LDA on r²SCAN+rVV10 geometries predicts that a shorted Hf0.5Zr0.5O2-based FeCAP (Pca21 phase, (111) orientation) with Pt(111) electrodes (6 cation planes thick, ordered alloy, fcc Pt strained to fit the film, abrupt single-domain model, polarization counted from cubic fluorite, with 1 O removed for each outermost cation at its top interface, polarized away from the top interface) (remark: not checked against measurements; an electrode reconstructed in the reference capacitor; includes any change in the interface's reconstruction) has an energy of the oxygen-poor interface relative to the stoichiometric one (uncorrected, chemical potential set by O2 at 0 K) of 3.24 eV per O removed. PBEsol on r²SCAN+rVV10 geometries predicts that a ferroelectric o-phase (Pca21) HfO2 (111) layer between two grounded Ru (0001) contacts (6 cation planes thick, hcp Ru strained to fit the film, abrupt single-domain model, polarization counted from cubic fluorite, with 1 O removed for each outermost cation at its top interface, polarized toward the top interface) (remark: not checked against measurements; includes any change in the interface's reconstruction) has an energy of the oxygen-poor interface relative to the stoichiometric one (uncorrected, chemical potential set by O2 at 0 K) of 4.09 eV per O removed. r²SCAN+rVV10 gives a ferroelectric Pca2_1 Hf0.5Zr0.5O2(001) film sandwiched between Ta-terminated TaN(111) electrodes under short-circuit conditions (8 cation planes thick, ordered alloy, rock-salt TaN strained to the film, abrupt single-domain model, polarization relative to cubic fluorite, 1/2 O removed per outermost cation at the top interface, polarized toward the top interface) (remark: not checked against measurements; an electrode reconstructed; an electrode reconstructed in the reference capacitor; includes any change in the interface's reconstruction) an energy of the oxygen-poor interface relative to the stoichiometric one (uncorrected, chemical potential set by O2 at 0 K) of 5.51 eV per O removed. PBEsol with a finer k-mesh on r²SCAN+rVV10 geometries gives a ferroelectric Pca2_1 ZrO2(001) film sandwiched between Ti-terminated TiN(111) electrodes under short-circuit conditions (8 cation planes thick, rock-salt TiN strained to fit the film, abrupt single-domain model, polarization counted from cubic fluorite, with 1 O removed for each outermost cation at its top interface, polarized away from the top interface) (remark: not checked against measurements; includes any change in the interface's reconstruction) an energy of the oxygen-poor interface relative to the stoichiometric one (uncorrected, chemical potential set by O2 at 0 K) of 5.32 eV per O removed.